According to PBEsol on rescaled r²SCAN geometries, a chlorine interstitial (Cl_{i}) in IrSi (Pnma, No. 62) (HCl and H2 partial pressures of 1 bar each, compound formation neglected) (remark: not checked against measurements; the small cell strains the interstitial, raising its energy) has a log₁₀ ceq (dissolved Cl atoms per host atom, T = 100 °C) of -79.9, a log₁₀ ceq (dissolved Cl atoms per host atom, T = 400 °C) of -46.6 and a log₁₀ ceq (dissolved Cl atoms per host atom, T = 800 °C) of -31.0.